Computed values

Compound & Symmetry & System & Method & Remark & Result \\
\hline
HfTa2C2 & Immm & neutral Ta vacancy, 35-atom cell & r2SCAN+SOC & - & density of states within about 0.4 eV of the Fermi level 0.319 states/eV per atom \\
MoSiV2 & P42/mmc & neutral Mo vacancy defect (Va_{Mo}), 32-atom simulation cell, with respect to the elemental phases & DFT-HSE06 & doubtful: it includes the strain energy of another functional's geometry & formation energy 3.02 eV \\
TaNb2VN4 & P-6m2 & - & PBEsol+DMFT & - & largest lasting moment of a d shell in the paramagnet 0.000 μB; largest instantaneous moment of a d shell 1.684 μB \\
Ba2SrBr6 & P31m & - & DFT-r2SCAN & - & lattice constant a 8.493 Å; lattice constant c 4.707 Å \\
double perovskite AlO6Sr2Ta & - & - & DD-PBE0 & - & calculated widest gap near the Fermi level 5.669 eV; calculated gap between filled and empty levels 5.669 eV \\
AsIn6P4Sb & C222 & - & B1WC & doubtful: it includes the strain energy of another functional's geometry & energy of mixing from In3P2As and In3P2Sb in the I-4m2 structure 2.518 meV/atom \\
Ca4NPd2 & I4/mmm & P atom occupying a N lattice site (P_{N}), 1/5 substitution & DFT-r2SCAN & - & lattice constant a 4.844 Å; lattice constant c 14.60 Å; mean distance from the doped site to its 6 nearest neighbours 2.667 Å; change in volume per atom 4.945 % \\
Sn2Pt2SSe7 & Cm & - & PET-OMat-S (machine-learned potential) & doubtful: it includes the strain energy of another functional's geometry & formation energy -0.38 eV/atom \\
Mn3Sb & - & (111) film, about 9 Å thick, with Ni for the outermost Mn & DFT-PBEsol & - & density of states within about 0.2 eV of the Fermi level 1.129 states/eV per atom; spin polarisation near the Fermi level -44.08 %; largest spin moment on one atom 2.258 μB \\
TiAgAl2 & P4mm & - & rev-vdW-DF2 & doubtful: it includes the strain energy of another functional's geometry & formation energy -0.12 eV/atom \\
Al4GaIn3N8 & P3m1 & P atom occupying a N lattice site (P_{N}) (site 2 of 8), 1/32 substitution & DFT-HSE06 & - & substitution energy 1.18 eV \\
LaO6Y3 & R-3 & - & DFT-PBEsol & - & volume 15.5 Å³/atom \\
AlInTe4Zn & I-4 & - & DFT-r2SCAN & - & lattice constant a 6.198 Å; lattice constant c 11.99 Å \\
MoSe4Te4W3 & Pm & - & optB88-vdW & - & bulk modulus 39 GPa \\
D022 NbAl3 & I4/mmm & - & PBEsol+DMFT & - & largest lasting moment of a d shell in the paramagnet 0.055 μB; largest instantaneous moment of a d shell 1.700 μB \\
Ac2Br2Si & P-3m1 & two-dimensional crystal, 2-layer & HSE06+D3(BJ) & - & calculated band gap 0.91 eV \\